Computed values

r2SCANh predicts that ordered GeTe$_{0.25}$Se$_{0.75}$ (#160) has a V/N of 26.6 Å³ per atom.
r2SCAN+rVV10 predicts that In$_{4}$W$_{6}$N$_{9}$ (#189) has a magnetization M of 0.00 μ_B/atom.
r2SCAN predicts that Ba$_{2}$Sc$_{5}$In$_{3}$O$_{2}$ (#139) has a compression modulus of 43 GPa.
HSE06 predicts that CaLa$_{4}$Si$_{3}$O$_{13}$ (#147) has a calculated energy gap of 6.43 eV.